Simulation summary

1. Ag2V2O7 in Fdd2: r2SCAN shifted to the HSE06 gap n_a(589 nm) 4.18, real part of the refractive index for E ∥ b at 589 nm 3.60, index of refraction for c-polarized light (589 nm) 4.33
2. monoclinic Na3Fe2(PO4)3 in C2/c: r2SCAN+U shifted to the HSE06 gap RI at 589 nm (4° from the c axis) 1.73, real part of the refractive index for E ∥ b at 589 nm 1.75, principal refractive index at 589 nm (axis close to the bc-plane normal) 1.77
3. Ba5Ta2O10 in Cmc21: r2SCAN shifted to the HSE06 gap n_a(589 nm) 1.99, real part of the refractive index for E ∥ b at 589 nm 2.01, index of refraction for c-polarized light (589 nm) 2.01
4. C10H6Cl6CuN2 in C2/c: r2SCAN+rVV10 shifted to the HSE06 gap RI at 589 nm (vibration direction 12° from a) 1.72, real part of the refractive index for E ∥ b at 589 nm 1.83, RI at 589 nm (15° from the c axis) 1.89
5. Rb2NaPaTe4 in P2/m: r2SCAN+rVV10 shifted to the HSE06 gap real part of the refractive index for E ∥ b at 589 nm 2.71, RI at 589 nm (41° from the c axis) 2.62, RI at 589 nm (vibration direction 24° from a) 3.05
6. Rb3Nd2AcSe6 in C2/m: r2SCAN+rVV10 shifted to the HSE06 gap index of refraction at 589 nm for light polarized perpendicular to the ab-plane 2.27, real part of the refractive index for E ∥ b at 589 nm 2.42, n_a(589 nm) 2.42
7. FrBi(SO4)2 in R-3: r2SCAN shifted to the HSE06 gap + spin-orbit coupling RI at 589 nm (polarization ⊥ c) 1.76, index of refraction for c-polarized light (589 nm) 1.77
8. ZnTiSb2O6 in P1: r2SCAN shifted to the HSE06 gap RI at 589 nm (vibration direction 51° from a) 2.18, real part of the refractive index at 589 nm with the electric field 21° off the b axis 2.29, RI at 589 nm (44° from the c axis) 2.35
9. CdHfO3 in Pnma: r2SCAN shifted to the HSE06 gap n_a(589 nm) 2.13, real part of the refractive index for E ∥ b at 589 nm 2.12, index of refraction for c-polarized light (589 nm) 2.14
10. LaSiP3 in Pna21: r2SCAN shifted to the HSE06 gap n_a(589 nm) 3.60, real part of the refractive index for E ∥ b at 589 nm 3.93, index of refraction for c-polarized light (589 nm) 3.90
11. Rb2PdSe16 in P-4b2: r2SCAN+rVV10 shifted to the HSE06 gap RI at 589 nm (polarization ⊥ c) 3.80, index of refraction for c-polarized light (589 nm) 3.74
12. BiI2Br in C2/m: r2SCAN shifted to the HSE06 gap + spin-orbit coupling RI at 589 nm (39° from the c axis) 2.96, real part of the refractive index for E ∥ b at 589 nm 3.18, RI at 589 nm (vibration direction 19° from a) 3.67
13. K2Na2P4O12·2H2O in P-1: r2SCAN shifted to the HSE06 gap RI at 589 nm (vibration direction 35° from a) 1.50, real part of the refractive index at 589 nm with the electric field 30° off the b axis 1.51, RI at 589 nm (12° from the c axis) 1.52
14. Rb2MnHf2Se6 in C2/m: r2SCAN+rVV10 shifted to the HSE06 gap index of refraction at 589 nm for light polarized perpendicular to the ab-plane 2.45, RI at 589 nm (vibration direction 3° from a) 3.00, real part of the refractive index at 589 nm with the electric field 3° off the b axis 3.02
15. K2PdSe2 in Immm: r2SCAN+rVV10 shifted to the HSE06 gap n_a(589 nm) 3.29, real part of the refractive index for E ∥ b at 589 nm 2.80, index of refraction for c-polarized light (589 nm) 2.06
16. K4CdP2 in R-3m: r2SCAN+rVV10 shifted to the HSE06 gap RI at 589 nm (polarization ⊥ c) 2.35, index of refraction for c-polarized light (589 nm) 3.34
17. PdC10N2H8I2Cl2 in P-1: r2SCAN+rVV10 shifted to the HSE06 gap principal refractive index at 589 nm (axis close to the bc-plane normal) 1.76, real part of the refractive index at 589 nm with the electric field 5° off the b axis 1.98, RI at 589 nm (11° from the c axis) 2.17
18. LiBiO2 in P4/nmm: r2SCAN+rVV10 shifted to the HSE06 gap RI at 589 nm (polarization ⊥ c) 2.83, index of refraction for c-polarized light (589 nm) 2.27
19. CsTl in Fddd: r2SCAN shifted to the HSE06 gap + spin-orbit coupling n_a(589 nm) 2.83, real part of the refractive index for E ∥ b at 589 nm 2.67, index of refraction for c-polarized light (589 nm) 2.30
20. Cs3YTa2O8 in P-3m1: r2SCAN shifted to the HSE06 gap RI at 589 nm (polarization ⊥ c) 1.80, index of refraction for c-polarized light (589 nm) 1.82
21. Ba4InNbO8 in Cmmm: r2SCAN shifted to the HSE06 gap n_a(589 nm) 2.04, real part of the refractive index for E ∥ b at 589 nm 2.08, index of refraction for c-polarized light (589 nm) 2.04
22. LaAgTiO4 in P4/nmm: r2SCAN shifted to the HSE06 gap RI at 589 nm (polarization ⊥ c) 2.25, index of refraction for c-polarized light (589 nm) 2.33
23. BeIn2Po4 in I-4: r2SCAN+rVV10 shifted to the HSE06 gap RI at 589 nm (polarization ⊥ c) 4.63, index of refraction for c-polarized light (589 nm) 4.34
24. UTiF6 in Immm: r2SCAN+U shifted to the HSE06 gap n_a(589 nm) 0.10, real part of the refractive index for E ∥ b at 589 nm 0.01, index of refraction for c-polarized light (589 nm) 0.89
25. CsK2Tl3F6 in C2/m: r2SCAN shifted to the HSE06 gap RI at 589 nm (31° from the c axis) 1.75, RI at 589 nm (vibration direction 44° from a) 1.79, real part of the refractive index for E ∥ b at 589 nm 1.80
26. MgRh2SnO6 in R3: r2SCAN shifted to the HSE06 gap RI at 589 nm (polarization ⊥ c) 2.65, index of refraction for c-polarized light (589 nm) 2.72
27. C17H12BrNO in P-1: r2SCAN+rVV10 shifted to the HSE06 gap refractive index n for 589 nm light polarised nearly perpendicular to (010) 1.63, RI at 589 nm (vibration direction 16° from a) 1.95, RI at 589 nm (19° from the c axis) 2.37
28. RbCdHfF7 in Cmcm: r2SCAN shifted to the HSE06 gap n_a(589 nm) 1.50, real part of the refractive index for E ∥ b at 589 nm 1.49, index of refraction for c-polarized light (589 nm) 1.49
29. ordered VBr2.5Cl0.5 in P1: r2SCAN+U+rVV10 shifted to the HSE06 gap real part of the refractive index at 589 nm with the electric field 31° off the b axis 2.06, RI at 589 nm (11° from the c axis) 2.13, RI at 589 nm (vibration direction 26° from a) 2.32
30. PtCr2O8 in C2/m: r2SCAN+rVV10 shifted to the HSE06 gap index of refraction for c-polarized light (589 nm) 2.64, n_a(589 nm) 2.78, real part of the refractive index for E ∥ b at 589 nm 2.89
31. Sr3Th2ZrP6 in C2/m: r2SCAN+rVV10 shifted to the HSE06 gap index of refraction at 589 nm for light polarized perpendicular to the ab-plane 3.13, real part of the refractive index for E ∥ b at 589 nm 3.92, n_a(589 nm) 4.01
32. CsTlMoCl6 in P312: r2SCAN+U+rVV10 shifted to the HSE06 gap RI at 589 nm (polarization ⊥ c) 1.90, index of refraction for c-polarized light (589 nm) 1.91